Computed values

gaseous La(NMe2)3, name: tris(dimethylamido)lanthanum by B2GP-PLYP-D3(BJ)//ωB97X-D3(BJ) (remark: not checked against measurements) → VIE 7.15 eV, IP_ad 6.50 eV, EA (vertical) 0.20 eV, adiabatic electron affinity 0.37 eV, VDE (anion) 0.46 eV
gaseous Y(NHMe)3, name: tris(methylamido)yttrium by PBE0-D3(BJ)//ωB97X-D3(BJ) (remark: not checked against measurements) → VIE 7.27 eV, IP_ad 7.15 eV, adiabatic electron affinity 0.32 eV, VDE (anion) 0.62 eV
gaseous Ni(CO)(PF3), name: carbonyl(trifluorophosphine)nickel by CCSD(T)//ωB97X-D3(BJ) (remark: not checked against measurements; a large triples correction) → VIE 8.40 eV, IP_ad 7.77 eV
gaseous Cu(hfac)2, name: bis(hexafluoroacetylacetonato)copper by B2GP-PLYP-D3(BJ)//ωB97X-D3(BJ) (remark: not checked against measurements) → VIE 10.16 eV, adiabatic electron affinity 3.48 eV, VDE (anion) 4.67 eV
gaseous InMe2(iPr-amd), name: (N,N'-diisopropylacetamidinato)dimethylindium by ωB97M-V//ωB97X-D3(BJ) (remark: not checked against measurements) → VIE 7.37 eV, IP_ad 7.04 eV
gaseous Si(OMe)3(Me-amd), name: (N,N'-dimethylacetamidinato)trimethoxysilane by r²SCAN-D4//ωB97X-D3(BJ) (remark: not checked against measurements) → VIE 7.71 eV, IP_ad 7.30 eV
gaseous WF4(OH), name: tetrafluoro(hydroxo)tungsten by CCSD(T)//ωB97X-D3(BJ) (remark: not checked against measurements) → VIE 9.22 eV, IP_ad 8.59 eV, EA (vertical) 1.34 eV
gaseous SeMe(tBu), name: (tert-butyl)(methyl)selenium by PBE0-D3(BJ)//ωB97X-D3(BJ) → VIE 7.92 eV
gaseous AlMe2(NHtBu), name: (tert-butylamido)dimethylaluminium by CCSD(T)//ωB97X-D3(BJ) → VIE 8.64 eV
gaseous ScEt3, name: triethylscandium by ωB97M-V//ωB97X-D3(BJ) (remark: not checked against measurements) → VIE 7.94 eV, IP_ad 7.16 eV, AEA with rearrangement upon electron attachment 0.27 eV, vertical detachment energy of the rearranged anion 0.65 eV
gaseous Fe(CO)3(PF3), name: tricarbonyl(trifluorophosphine)iron by B2GP-PLYP-D3(BJ)//ωB97X-D3(BJ) (remark: not checked against measurements; a ground state's spin is unsure; spin-contaminated) → VIE 8.76 eV, IP_ad 7.84 eV, adiabatic electron affinity 2.32 eV
gaseous TaCl4(NiPr2), name: tetrachloro(diisopropylamido)tantalum by PBE0-D3(BJ)//ωB97X-D3(BJ) (remark: not checked against measurements) → VIE 8.92 eV, EA (vertical) 1.59 eV, adiabatic electron affinity 1.84 eV, VDE (anion) 2.08 eV
gaseous Mg(OH)(Me-amd), name: (N,N'-dimethylacetamidinato)(hydroxo)magnesium by ωB97M-V//ωB97X-D3(BJ) (remark: not checked against measurements) → VIE 7.82 eV, IP_ad 7.58 eV
gaseous TeMe(OSiMe3), name: methyl(trimethylsiloxo)tellurium by PBE0-D3(BJ)//ωB97X-D3(BJ) (remark: not checked against measurements) → VIE 7.73 eV, IP_ad 7.38 eV, adiabatic electron affinity 0.87 eV, VDE (anion) 2.17 eV
gaseous Ru(CO)3(PH3), name: tricarbonyl(phosphine)ruthenium by CCSD(T)//ωB97X-D3(BJ) (remark: not checked against measurements) → VIE 7.89 eV, IP_ad 7.01 eV, EA (vertical) 0.83 eV, adiabatic electron affinity 1.38 eV, VDE (anion) 2.39 eV
gaseous Sc(NCO)3, name: tris(isocyanato)scandium by CCSD(T)//ωB97X-D3(BJ) (remark: not checked against measurements) → VIE 10.87 eV, IP_ad 10.52 eV, EA (vertical) 1.54 eV, adiabatic electron affinity 1.86 eV, VDE (anion) 2.29 eV
gaseous AsCl2(OiPr), name: dichloro(isopropoxy)arsine by ωB97M-V//ωB97X-D3(BJ) (remark: not checked against measurements) → VIE 10.52 eV, adiabatic electron affinity 1.34 eV, VDE (anion) 3.49 eV
gaseous Ti(OMe)4(OMe2), name: (dimethyl ether)tetramethoxotitanium by B2GP-PLYP-D3(BJ)//ωB97X-D3(BJ) (remark: not checked against measurements) → VIE 9.28 eV, IP_ad 8.11 eV, adiabatic electron affinity 0.16 eV, VDE (anion) 0.85 eV
gaseous MnCp(CO)(PH3), name: carbonyl(cyclopentadienyl)(phosphine)manganese by PBE0-D3(BJ)//ωB97X-D3(BJ) (remark: not checked against measurements; a ground state's spin is unsure) → VIE 6.22 eV, IP_ad 5.93 eV, EA (vertical) 0.17 eV, adiabatic electron affinity 0.56 eV
gaseous TiCl4(py), name: tetrachloro(pyridine)titanium by PBE0-D3(BJ)//ωB97X-D3(BJ) (remark: not checked against measurements) → VIE 9.82 eV, IP_ad 9.18 eV, EA (vertical) 2.04 eV, adiabatic electron affinity 2.52 eV, VDE (anion) 2.89 eV
gaseous TaCl3(OMe), name: trichloro(methoxo)tantalum by CCSD(T)//ωB97X-D3(BJ) (remark: not checked against measurements) → VIE 7.16 eV, IP_ad 6.38 eV, EA (vertical) 0.75 eV, adiabatic electron affinity 1.71 eV, VDE (anion) 2.43 eV
gaseous La(iPr-fmd)3, name: tris(N,N'-diisopropylformamidinato)lanthanum by PBE0-D3(BJ)//ωB97X-D3(BJ) (remark: not checked against measurements) → VIE 6.79 eV, IP_ad 6.61 eV
gaseous SbH2(OSiMe3), name: dihydrido(trimethylsiloxo)antimony by CCSD(T)//ωB97X-D3(BJ) (remark: not checked against measurements) → VIE 9.54 eV, adiabatic ionization energy (AIE) with the cation as a loose complex of fragments 8.34 eV, adiabatic electron affinity 0.30 eV, VDE (anion) 2.02 eV
gaseous ScCl3(thf), name: trichloro(tetrahydrofuran)scandium by ωB97M-V//ωB97X-D3(BJ) (remark: not checked against measurements) → VIE 10.77 eV, IP_ad 9.81 eV, adiabatic electron affinity 0.59 eV, VDE (anion) 1.35 eV
gaseous V(iPr)Cl3, name: trichloro(isopropyl)vanadium by B2GP-PLYP-D3(BJ)//ωB97X-D3(BJ) (remark: not checked against measurements; spin-contaminated; this method's vertical and adiabatic electronic energies are in an impossible order, so at least one is poor) → VIE 7.83 eV, ionization energy (adiabatic, cation rearranged) 8.16 eV
gaseous ZrCl3(NCO), name: trichloro(isocyanato)zirconium by CCSD(T)//ωB97X-D3(BJ) (remark: not checked against measurements) → VIE 11.50 eV, IP_ad 11.01 eV, EA (vertical) 0.99 eV, adiabatic electron affinity 1.62 eV, VDE (anion) 2.30 eV
gaseous MgCp(NHtBu), name: (tert-butylamido)(cyclopentadienyl)magnesium by PBE0-D3(BJ)//ωB97X-D3(BJ) (remark: not checked against measurements) → VIE 7.22 eV, IP_ad 7.00 eV